Simulation summary

## Ge7Si3Sn2 [Cm]
DFT (PBEsol) results
formation energy per atom: 0.09 eV per atom

## CuRh4Sc3 [R-3m]
PET-OMat-S (machine-learned potential) results
V/N: 15.8 A^3/atom

## CrHfN4Ti3 [Cm]
DFT (PBEsol) results
V/N: 10.4 A^3/atom

## BaSrSbI [R3m]
DFT (PBEsol) results
calculated largest spacing between adjacent energy levels near the Fermi level: 0.953 eV
calculated ε(lowest unoccupied) − ε(highest occupied): 0.953 eV

## Ba3Ta2TiO9 [P-3m1], Cl substituting for O (next to 2 Ta), 1 in 27
r2SCAN meta-GGA results
lattice constant a: 5.788 Å
unit-cell parameter c: 7.119 Å
average distance from the dopant site to its 2 nearest neighbors: 2.408 Å
ΔV_atom/V_atom: 2.744 %

## Mg2SSe5Zn4 [P3m1], Al substituting for Zn (AlZn) (site 4 of 4), 25% Al doping
r2SCAN meta-GGA results
remark: doubtful
net magnetic moment of the simulation cell (spin only): 0.421 μB
maximum local spin moment: 0.131 μB

## BaCu2Ni [R3m]
DFT (PBEsol) results
formation energy per atom: -0.01 eV per atom

## Nb7Rh6 [R-3m], (10-11) surface, slab thickness = 4.4 Å
r2SCAN meta-GGA results
⟨dNN⟩: 2.546 Å
film thickness (nucleus to nucleus): 3.564 Å
minimum nearest-neighbour distance: 2.515 Å